DFT results

Q: What does PBEsol give for TiO2 crystallized in the anatase phase ((112) film at 0% biaxial strain, space group I41/amd, the ideal anatase cell's axes a ≤ b) (remark: the same calculation in r2SCAN+rVV10 missed its lab check; r2SCAN+rVV10 missed a lab check of how strain shifts anatase's soft mode)?
A: The relative weight of the soft mode in the phonon part of the permittivity (E ∥ a) is 0.82 and the soft-mode fraction of the ionic dielectric constant along b is 0.82.